AgAsO3 (2-1-13) (space group R-3, #148) / r2SCAN / surface energy γ 0.6 J/m2
TiW3 (112) (space group Immm, #71) / r2SCAN / surface energy γ 3.1 J/m2
Ti3GaC4 (100) (space group Pm-3m, #221) / r2SCAN / surface energy γ 1.5 J/m2
Zr2PbC (10-11) (space group P6_3/mmc, #194) / r2SCAN / surface energy γ 1.6 J/m2
Co3B (101) (space group Pnma, #62) / r2SCAN / surface energy γ 2.6 J/m2
Ba8Ag7CuTe8F8 (space group I-4m2), (102) surface / r2SCAN+rVV10 / surface energy γ 0.5 J/m2
Gd2Pd2In (201) (space group P4/mbm, #127) / r2SCAN / surface energy γ 1.1 J/m2
Hg2CdSe3 (010) (space group Cc, #9) / r2SCAN+rVV10 / surface energy γ 0.3 J/m2
Tl5Nb2S4Br9 (space group Immm), (211) surface / r2SCAN+rVV10 (remark: perhaps lowered by a distortion) / surface energy γ 0.2 J/m2
Ba17Cr12RhS36 (011) (space group P1, #1) / r2SCAN (remark: may be polar) / surface energy γ 0.6 J/m2
Li2HfI6 (01-12) (space group R-3, #148) / r2SCAN+D4 / surface energy γ 0.1 J/m2
BaAu4Zn6 (space group P-6m2), (0001) surface / r2SCAN / surface energy γ 0.9 J/m2
Nb4Sn3 (001) (space group I4/mmm, #139) / r2SCAN / surface energy γ 0.6 J/m2
BaCd11 (space group I41/amd), (112) surface / r2SCAN / surface energy γ 0.7 J/m2
Ni2TiTe3 (10-1) (space group P2_1/m, #11) / r2SCAN+rVV10 / surface energy γ 0.2 J/m2
NbIrSi (11-20) (space group P-62m, #189) / r2SCAN / surface energy γ 2.5 J/m2
Co2Ga2Ge (space group P-3m1), (02-21) surface, no spin / r2SCAN / surface energy γ 1.5 J/m2
Y2Ni2Cu (013) (space group Immm, #71), no spin / PBEsol / surface energy γ 1.4 J/m2
Zr2Fe12P7 (11-20) (space group P-6, #174) / r2SCAN / surface energy γ 2.0 J/m2
La9InTe14 (001) (space group P1, #1) / r2SCAN+rVV10 (remark: may be polar) / surface energy γ 0.5 J/m2
AgCdInSe3 (010) (space group Cm, #8) / r2SCAN+rVV10 / surface energy γ 0.4 J/m2
Na3CuF6 (space group R-3), (21-34) surface / r2SCAN+U+rVV10 / surface energy γ 0.7 J/m2
CuAu-type NiPt (100) / r2SCAN / surface energy γ 2.2 J/m2
Nb2RuB2 (space group P4/mnc), (111) surface / r2SCAN / surface energy γ 3.0 J/m2